DFT results

With r2SCAN+U, we obtain for spinel zinc cobaltite (remark: the highest of several) a longitudinal-optical (LO) phonon frequency at the Brillouin zone center of 736 cm⁻¹.
Calculations on xenotime terbium phosphate with r2SCAN+D4 (remark: the highest of several in any direction) yield a longitudinal-optical (LO) phonon frequency at the Brillouin zone center of 1189 cm⁻¹.
Calculations on perovskite potassium cobalt fluoride (Pm-3m) with DFT (r2SCAN) (remark: the highest of several; with PBEsol+U's ε∞) yield a longitudinal-optical (LO) phonon frequency at the Brillouin zone center of 518 cm⁻¹.
With revTPSS, we obtain for rock-salt silver fluoride (Fm-3m) (remark: the same as its TO mode, since it is a metal in this method) a longitudinal-optical (LO) phonon frequency at the Brillouin zone center of 195 cm⁻¹. Experimentally, it has a zone-centre LO phonon of 9.6 THz, or 320 cm⁻¹ (NaCl structure).
Calculations on RbClO3 (R3m) with RPBE (remark: it relaxed far from the starting structure; the highest of several in any direction) yield a longitudinal-optical (LO) phonon frequency at the Brillouin zone center of 957 cm⁻¹.
Calculations on tetragonal bismuth oxyiodide (P4/nmm) with BLYP (remark: it relaxed far from the starting structure; the highest of several in any direction) yield a longitudinal-optical (LO) phonon frequency at the Brillouin zone center of 443 cm⁻¹.
Calculations on KNb3O8 (Cmcm) with r2SCAN+D4 (remark: the highest of several in any direction) yield a longitudinal-optical (LO) phonon frequency at the Brillouin zone center of 1005 cm⁻¹.
Calculations on AlN (aluminum nitride) with DFT (r2SCAN) (remark: the highest of several in any direction) yield a longitudinal-optical (LO) phonon frequency at the Brillouin zone center of 924 cm⁻¹. In experiments on AlN (P63mc), the zone-centre LO phonon is 895 cm⁻¹ (wurtzite, E1 (E perpendicular to c)).
Calculations on zincochromite (zinc chromite) with r2SCAN+D3 (remark: the highest of several; with HSE06's ε∞) yield a longitudinal-optical (LO) phonon frequency at the Brillouin zone center of 723 cm⁻¹.
Calculations on SrBi2Nb2O9 (strontium bismuth niobate) (Cmc2_1) with revPBE+D3 (remark: the highest of several in any direction) yield a longitudinal-optical (LO) phonon frequency at the Brillouin zone center of 864 cm⁻¹.
With BLYP, we obtain for 3R-cuprous chromite (remark: the highest of several in any direction) a longitudinal-optical (LO) phonon frequency at the Brillouin zone center of 674 cm⁻¹.
With DFT (LDA), we obtain for tarapacaite (potassium chromate) (remark: the highest of several in any direction) a longitudinal-optical (LO) phonon frequency at the Brillouin zone center of 996 cm⁻¹.